First-principles data

r2SCAN shifted to the HSE06 gap run on cubic Rb3AsO3 (space group P213, no. 198) finished: direct absorption onset at α = 10 μm⁻¹ = 4.57 eV, direct-transition absorption coefficient α(589 nm) = 0.00 per μm, maximum theoretical PV efficiency for a 0.5-micrometer-thick absorber (direct absorption only) = 0.0 %